Simulation summary

| Formula | System | Method | Remark | ¹¹⁵In C_Q [MHz] | Electric field gradient asymmetry parameter |
|---|---|---|---|---|---|
| amorphous InGaZnO4 of low density (4.75 g/cm³) | In atom (bonded to 4 O; to 5 O without the defect; 2.42 Å from the defect) at an O vacancy (charge +2; the missing O was bonded to 1 In, 1 Ga and 1 Zn; nearest metals In at 2.4 Å, Zn at 2.5 Å, Ga at 3.0 Å, Ga at 3.4 Å and Zn at 3.8 Å) | r²SCAN | such values missed their lab check, which had only other elements; a learned potential made the glass; includes a lasting rearrangement of the glass | 391 | 0.27 |